First-principles data

compound; symmetry; system; theory; remark; result
TiN(100) (clean surface); -; "reaction MoO2Cl2 → MoO2Cl2* (between the inhibitors) at a full inhibitor layer of benzotriazole (bound by benzotriazole → C6H4N3* + ½ H2; 5.0 per nm²), less one molecule per cell,, A = 1.78 nm² per cell"; rev-vdW-DF2//r²SCAN+rVV10; "not checked against measurements; the top may be a constrained point on the way into the layer"; apparent barrier (transition state vs. separated reactants) 0.85 eV
O out-diffusion at the Ir(111) surface; -; 1.7 oxygen atoms per square nanometer, reaching the best surface site from the best buried site no deeper than 2.15 Å; r²SCAN+rVV10 + harmonic transition-state theory on rescaled rev-vdW-DF2 geometries and vibrations; -; "base-10 logarithm of the rate constant in s⁻¹ at 200 °C 12.0; base-10 logarithm of the rate constant in s⁻¹ at 300 °C 12.1; base-10 logarithm of the rate constant in s⁻¹ at 400 °C 12.3"
H⁻ production by DEA to gas-phase ZnH(OH) with Zn(OH) as the neutral fragment; -; -; PBE0-D3(BJ)//ωB97X-D3(BJ); not checked against measurements; thermochemical onset at 0 K 2.74 eV
Li2AgAl; F-43m; DFT-r2SCAN optimised crystal structure; LAK + Boltzmann transport with a constant mean free path; not checked against measurements; "orbital magnetoresistance with the field perpendicular to the current (three-axis average, field × mean free path = 100 T nm) 0.48 %; orbital magnetoresistance with the field perpendicular to the current (three-axis average, field × mean free path = 1000 T nm) 17 %; orbital contribution to the longitudinal magnetoresistance at Bλ = 100 T nm, averaged over x, y and z 0.23 %; orbital contribution to the longitudinal magnetoresistance at Bλ = 1000 T nm, averaged over x, y and z 8.4 %"